| Crystal | Case | Functional | Remark | Bader effective charge of nitrogen in the ground state [e] | Q_Bader of N (final state, incl. core-hole charge) [e] |
|---|---|---|---|---|---|
| amorphous Si3N4 with 4.3 NH2 and 4.3 NH per nm² | surface N atom (bonded to 2 Si, and to Si of the adsorbate; 1.0 Å below the adsorbate-free surface's top heavy atom) beside the adsorbed product of the step N-H* + SiMe3(NMe2) → N-SiMe3* + HNMe2, coverage 0.86 per nm² | r2SCAN on r2SCAN+rVV10 geometries | one small patch, and a learned potential made the glass; the surface is metastable, as it has a lower form; the product may have lower forms | -2.31 | -1.73 |